We ran r2SCAN+U on Fe2PbO4 [Ama2, No. 40] and found that its bulk elastic modulus is 61 GPa.
We ran GGA-PBEsol on Tc2Zr2C3 [C2/m, No. 12] and found that its bulk elastic modulus is 236 GPa.